DFT results

PBE0-D3(BJ)//ωB97X-D3(BJ) predicts that F-atom loss on electron ionization of gaseous AsF2 (products: AsF⁺ + F + 2 e⁻) (remark: not checked against measurements) has a thermochemical threshold energy at 0 K of 13.88 eV. r2SCAN-D4//ωB97X-D3(BJ) predicts that electron attachment to an isolated CF3CH2CH3 molecule with dissociation into neutral CF3 and the C2H5⁻ anion (parent molecule: 1,1,1-trifluoropropane) (remark: not checked against measurements) has a thermochemical threshold energy at 0 K of 4.37 eV. r2SCAN-D4//ωB97X-D3(BJ) predicts that the gas-phase ion-pair formation e⁻ + AcOH → CH2C(O)OH⁺ (rearranged) + H⁻ + e⁻ (parent molecule: acetic acid) (remark: not checked against measurements) has a thermochemical threshold energy at 0 K of 11.76 eV. B2GP-PLYP-D3(BJ)//ωB97X-D3(BJ) predicts that dissociative electron attachment to gas-phase InCl(PH3) yielding Cl⁻ and In(PH3) (remark: not checked against measurements) has a thermochemical threshold energy at 0 K of 0.97 eV. PBE0-D3(BJ)//ωB97X-D3(BJ) predicts that the gas-phase dissociative ionization e⁻ + InMe(NHMe) → InMe + NHMe⁺ (rearranged) + 2 e⁻ (remark: not checked against measurements) has a thermochemical threshold energy at 0 K of 7.38 eV. B2GP-PLYP-D3(BJ)//ωB97X-D3(BJ) predicts that the gas-phase dissociative ionization e⁻ + P(NCO)3 → P(NCO)2 + NCO⁺ + 2 e⁻ (remark: not checked against measurements) has a thermochemical threshold energy at 0 K of 15.42 eV. PBE0-D3(BJ)//ωB97X-D3(BJ) predicts that the gas-phase dissociative electron attachment e⁻ + CH3C≡CH → C2H⁻ + CH3 (parent molecule: propyne) (remark: not checked against measurements) has a thermochemical threshold energy at 0 K of 2.56 eV. B2GP-PLYP-D3(BJ)//ωB97X-D3(BJ) predicts that the gas-phase dissociative ionization e⁻ + c-C5F10 → C5F9⁺ (SMILES F[C]1C(F)(F)C(F)(F)C(F)(F)C1(F)F) + F + 2 e⁻ (parent molecule: decafluorocyclopentane) (remark: this method's mean absolute error is over its lab check's limit) has a thermochemical threshold energy at 0 K of 14.80 eV. CCSD(T)//ωB97X-D3(BJ) predicts that the gas-phase dissociative electron attachment e⁻ + nPrSH → CH2CH2SH⁻ (as loosely held pieces) + CH3 (parent molecule: 1-propanethiol) (remark: not checked against measurements) has a thermochemical threshold energy at 0 K of 1.63 eV. PBE0-D3(BJ)//ωB97X-D3(BJ) gives the gas-phase dissociative electron attachment e⁻ + TeO3 → TeO2⁻ + O (remark: not checked against measurements) a thermochemical threshold energy at 0 K of -0.56 eV. B2GP-PLYP-D3(BJ)//ωB97X-D3(BJ) predicts that the gas-phase ion-pair formation e⁻ + ZnF(acac) → Zn(acac)⁺ + F⁻ + e⁻ (acac: acetylacetonato) (remark: not checked against measurements) has a thermochemical threshold energy at 0 K of 8.73 eV. ωB97M-V//ωB97X-D3(BJ) predicts that the gas-phase dissociative electron attachment e⁻ + TiMeF3 → TiMeF2⁻ + F (remark: not checked against measurements; a ground state's spin is unsure) has a thermochemical threshold energy at 0 K of 5.05 eV. B2GP-PLYP-D3(BJ)//ωB97X-D3(BJ) gives electron-impact ion-pair formation from gas-phase BiCl3 giving BiCl2⁺ and Cl⁻ (remark: not checked against measurements) a thermochemical threshold energy at 0 K of 7.85 eV. CCSD(T)//ωB97X-D3(BJ) predicts that CdO(g) + e⁻ → Cd(g) + O⁻(g) (remark: not checked against measurements; the neutral has a lower form) has a thermochemical threshold energy at 0 K of -0.77 eV. B2GP-PLYP-D3(BJ)//ωB97X-D3(BJ) predicts that Cl-atom loss on electron ionization of gaseous BCl2I (products: BClI⁺ + Cl + 2 e⁻) (remark: not checked against measurements) has a thermochemical threshold energy at 0 K of 11.90 eV. B2GP-PLYP-D3(BJ)//ωB97X-D3(BJ) predicts that gas-phase PH3⁺ formation via e⁻ + NiCl2(PH3) → NiCl2 + PH3⁺ + 2e⁻ (remark: not checked against measurements) has a thermochemical threshold energy at 0 K of 10.54 eV.